Computed values

Task: estimate the r²SCAN+rVV10 result for GeTa2Te6 in C2/c.
Answer: enthalpy of formation -0.26 eV/atom

Q: What does r²SCAN+rVV10 give for Sn2GeO6 in P21/c?
A: The enthalpy of formation is -1.91 eV/atom.

Q: What does r2SCAN give for intermetallic HfSn2 in No. 123?
A: The enthalpy of formation is -0.20 eV/atom.

Task: estimate the r2SCAN result for the silver ruthenium oxide AgRuO3 in No. 148.
Answer: enthalpy of formation -0.80 eV/atom

Q: What does r2SCAN give for intermetallic MnRhPt in No. 25?
A: The enthalpy of formation is -0.43 eV/atom.

Task: estimate the r2SCAN result for intermetallic NiPd5 in No. 12.
Answer: enthalpy of formation 0.00 eV/atom

Task: estimate the r2SCAN result for the calcium aluminum fluoride Ca2Al5F19 in No. 2 (NM calculation).
Answer: enthalpy of formation -3.93 eV/atom

Q: What does r²SCAN+rVV10 give for the yttrium iridium selenide Y2IrSe5 in No. 8?
A: The enthalpy of formation is -1.47 eV/atom.

Task: estimate the r²SCAN+rVV10 result for the copper zinc oxide Cu3ZnO4 in No. 131.
Answer: enthalpy of formation -0.98 eV/atom

Task: estimate the r2SCAN result for intermetallic TiVPt2 in No. 139.
Answer: enthalpy of formation -0.84 eV/atom

Q: What does r2SCAN give for Y2O2(CN2) in Fmmm?
A: The enthalpy of formation is -2.32 eV/atom.

Q: What does r2SCAN give for CsCeC2N4 in No. 15?
A: The enthalpy of formation is -0.83 eV/atom.

Q: What does r²SCAN+rVV10 give for the lanthanum iridium silicide LaIrSi in No. 129?
A: The enthalpy of formation is -1.00 eV/atom.

In the lab, HfO2 (monoclinic, P21/c) shows a formation enthalpy of -1144.7 kJ/mol (298 K).
Task: estimate the r2SCAN result for rutile HfO2 (NM calculation).
Answer: enthalpy of formation -3.76 eV/atom

Q: What does r2SCAN give for the calcium zirconium selenide CaZrSe3 in No. 63?
A: The enthalpy of formation is -1.81 eV/atom.

Task: estimate the r²SCAN+rVV10 result for Ga2PtSiS6 in No. 15.
Answer: enthalpy of formation -0.68 eV/atom